Simulation summary

When O_i in a-InGaZnO4 (quench rate 270 K/ps) (at a site where it rests at charge 0 as a peroxide ion, with O bonded to Ga at 1.84 Å, Zn at 2.01 Å, and O bonded to In at 2.13 Å, Fermi level at the conduction band minimum, against ½O2) is calculated with HISS (remark: a learned potential made the glass; not checked against measurements, and a related check on crystals missed; one site in one model), the E_form, charge state -2 is -2.13 eV.
We ran optB88-vdW//rev-vdW-DF2 on Ru/Si-terminated CsCl-type RuSi(110) precovered with 14.4 Si per nm², with SiHCl2 adsorbed (lateral cell area: 0.97 nm²) (remark: the same calculation in rev-vdW-DF2 missed its lab check on clean surfaces) and found that its formation energy taking HCl(g), SiH4(g) and H2(g) as reference states is -2.40 eV and its coverage-induced change in adsorption energy from the clean surface (positive if weaker) is 0.66 eV.
When SiH3 on Rh(211) precovered with C5HF6O2 (hfac) at 1.7 per nm² (1.78 nm² cell, hfac: hexafluoroacetylacetonate) is calculated with RPBE//rev-vdW-DF2 (remark: the same calculation in rev-vdW-DF2 missed its lab check on clean surfaces; an adsorbed state may be short-lived; the layer has a lower arrangement that the search missed; the search may have missed a lower arrangement of the layer), the formation energy relative to SiH4(g) and H2(g) is -1.75 eV.
When V_O near the interface of amorphous HfO2 deposited on monolayer MoS2 (2.2 Å from interface 2 on the amorphous HfO2 side, site bound to 3 Hf, Fermi energy at the valence band edge of the MoS2 monolayer, chemical potential from molecular O2) is calculated with r2SCAN+rVV10 (remark: one site in one model; a lower structure may be missing; not checked against measurements), the E_form(q = +2) is 0.19 eV.
We ran hybrid DFT (HSE06) on H interstitial in amorphous In-Zn-O (In:Zn = 1:1) (mean over 9 sites with 1 In + 1 Zn around the site, Fermi level at the conduction band minimum, against ½H2) (remark: a learned potential made the glass; not checked against measurements; some of its traps are shallow in r2SCAN, and may ionise in a larger cell) and found that its defect formation energy ΔEf(q = -1) with q = -1 limited to hydride geometries is 1.23 eV.
When Ga on Hf's site near the interface of amorphous HfO2 on amorphous InGa3Zn2O8 (1.9 Å into the amorphous HfO2 from interface 1, at a site bonded to 6 O, Fermi level at the VBM of amorphous InGa3Zn2O8, against α-Ga and hcp Hf) is calculated with HISS (remark: one site in one model; not converged with the cell's size; a hybrid's energy for a metal is a doubtful reference; not checked against measurements), the E_form(q = +1) is 4.63 eV.
When cyclo[CH2CH2CH2CH2CH] adsorbed on Ir(100) is calculated with RPBE//rev-vdW-DF2 (remark: the same calculation in rev-vdW-DF2 missed its lab check), the formation energy relative to CH4(g) and H2(g) is 4.79 eV.
We ran HISS on In-on-Hf substitutional defect near the amorphous HfO2/amorphous InGaZnO4 heterointerface (0.4 Å inside a-HfO2 from interface #1, 6 oxygen neighbours, Fermi level at the amorphous InGaZnO4 VBM, relative to bulk tetragonal In and hcp Hf) (remark: one site in one model; includes a wider rearrangement of the stack; not converged with the cell's size; a hybrid's energy for a metal is a doubtful reference; not checked against measurements) and found that its E_form(q = +1) is 5.42 eV.
We ran HISS on interstitial H near the interface of Al2O3 on Ge(001) (7.0 Å into the Ge from interface 2, the lower (001) face of Ge against Al2O3, bonded to 2 Ge at charge +1, bonded to 1 Ge at charge -1, Fermi level at the VBM of Ge, against H2 molecules) (remark: one site in one model; not checked against measurements) and found that its E_form(q = +1) is 1.16 eV, its E_form(q = 0) is 1.91 eV and its E_form(q = -1) is 2.25 eV.
We ran DFT (r2SCAN) on a Si vacancy near the interface of a HfO2/SiO2 stack on Si(110) (depth 6.5 Å into Si measured from interface 1, the upper Si(110) face facing SiO2, site bonded to 4 Si, Fermi energy at the Si VBM, μ_Si referenced to Si) (remark: one site in one model; a nearby site is lower; a lower state of another sort isn't counted; not checked against measurements) and found that its E_form(q = +2) is 3.83 eV, its E_form(q = +1) is 3.49 eV and its E_form(q = -1) is 4.04 eV.
We ran HISS on N-on-O substitutional defect near the amorphous Al2O3/amorphous InGaZnO4 heterointerface (2.6 Å into the amorphous Al2O3 from interface 2, at a site bonded to 2 Al, Fermi level at the VBM of amorphous InGaZnO4, against N2 molecules and O2 molecules) (remark: one site in one model; not converged with the cell's size; its depth differs with its charge; not checked against measurements) and found that its E_form(q = +3) is 0.07 eV and its E_form(q = +2) is 1.09 eV.
We ran DFT (r2SCAN) on an O vacancy in amorphous In-Sn oxide (In:Sn = 5:1) (mean over sites, Fermi level at the conduction band minimum, against ½O2) (remark: a learned potential made the glass; not checked against measurements; some of its traps are shallow in r2SCAN, and may ionise in a larger cell; at some sites another trap is over 1 eV lower) and found that its E_form, charge state 0 is 3.51 eV.
We ran hybrid DFT (HSE06) on near-interfacial O_i defect in an a-ZrO2/a-Al2O3 stack (0.2 Å into the amorphous Al2O3 from interface 2, bonded to 1 Al + 1 O + 2 Zr at charge 0, bonded to 2 Al + 1 Zr at charge -2, Fermi level at the VBM of amorphous ZrO2, against O2 molecules) (remark: one site in one model; the defect moves or rebonds away from this site; not converged with the cell's size; its depth differs with its charge; not checked against measurements) and found that its E_form(q = -2) is 4.76 eV.
When an interstitial H atom near the interface of Al2SiO5 with GaN(0001) (interface 1: Ga-polar GaN (0001) vs. amorphous Al2SiO5, site 1.8 Å inside the Al2SiO5, bonded to 1 O when charged +1, to 1 Si when charged -1, Fermi level at the GaN valence-band top, with respect to H2 molecules) is calculated with HISS (remark: one site in one model; the H stays a proton, with its electrons on the stack's own atoms; not checked against measurements), the E_form(q = 0) is 2.04 eV.
When the neutral V_Al defect in AlRh [Pm-3m] is calculated with optB86b-vdW on r2SCAN geometries (remark: not checked against measurements), the formation energy referenced to bulk Al is 2.02 eV.
We ran r2SCAN+rVV10//rev-vdW-DF2 on SiF adsorbed on Pt(111) (remark: the same calculation in rev-vdW-DF2 missed its lab check) and found that its formation energy taking HF(g), SiH4(g) and H2(g) as reference states is -3.87 eV.
When H adatom on the Ru(10-15) surface with an initial H areal density of 8.9 nm⁻² (lateral cell area: 1.69 nm²) is calculated with optB88-vdW//rev-vdW-DF2 (remark: the same calculation in rev-vdW-DF2 missed its lab check on clean surfaces), the E_form (ref. H2(g)) is -0.42 eV.
We ran RPBE//rev-vdW-DF2 on SiH3SiHSiH3 on Ni/Si-terminated NiSi(111) + 0.6 iPr-dad/nm² precoverage (1.54 nm² cell, iPr-dad: 1,4-diisopropyl-1,4-diazabutadiene) (remark: the same calculation in rev-vdW-DF2 missed its lab check on clean surfaces) and found that its formation energy relative to SiH4(g) and H2(g) is -0.26 eV.
When Al-on-Hf substitutional defect near the amorphous HfO2/amorphous Al2O3 heterointerface (1.1 Å into the amorphous HfO2 from interface 2, at a site bonded to 6 O, Fermi level at the VBM of amorphous HfO2, against fcc Al and hcp Hf) is calculated with DFT (r2SCAN) (remark: one site in one model; includes a wider rearrangement of the stack; not converged with the cell's size; not checked against measurements), the E_form(q = +1) is 3.62 eV.
We ran rev-vdW-DF2 on SiH3SiH2SiH2 adsorbed on Si-terminated tetragonal WSi2(112) precovered with 18.5 W per nm² (1.24 nm² cell) (remark: this method missed its lab check on clean surfaces; an adsorbate has partly split; an adsorbed state may be short-lived; the layer is metastable) and found that its formation energy relative to SiH4(g) and H2(g) is -5.87 eV and its coverage-induced change in adsorption energy from the clean surface (positive if weaker) is -4.79 eV.
When oxygen vacancy (V_O) close to the interface between amorphous La2O3 and amorphous HfO2 (a-HfO2 side, 0.4 Å from interface 2, local coordination 3 Hf + 1 La, Fermi level at the valence band maximum of a-La2O3, O2 molecule reference) is calculated with hybrid DFT (HSE06) (remark: one site in one model; not checked against measurements), the E_form(q = 0) is 6.40 eV and the E_form(q = -1) is 10.56 eV.
We ran HISS on an interstitial H atom near the interface of SiO2 with GaN(1-100) (2.1 Å into the amorphous SiO2 from interface 1, bonded to 1 O at charge +1, bonded to 1 Ga at charge -1, Fermi level at the VBM of GaN, against H2 molecules) (remark: one site in one model; not checked against measurements) and found that its E_form(q = +1) is -2.79 eV.
When a SiBr3 surface species on ScSi(010) with Sc and Si in the topmost layer (axis lengths c < a < b) is calculated with r2SCAN+rVV10//rev-vdW-DF2 (remark: the same calculation in rev-vdW-DF2 missed its lab check), the formation energy taking HBr(g), SiH4(g) and H2(g) as reference states is -5.00 eV.
When a Ge vacancy near the interface of SiO2 on Si0.75Ge0.25(110) strained to Si (2.8 Å into the Si0.75Ge0.25 from interface 1, at a site bonded to 4 Si, Fermi level at the VBM of Si0.75Ge0.25, against Ge) is calculated with HISS (remark: one site in one model; not checked against measurements), the E_form(q = -1) is 5.19 eV.